crystal, space group, case, method, theoretical minimum direct band gap [eV]
ZrI4, C2/c, -2.25% biaxial strain in the (001) plane, PBE0@PBE, 3.458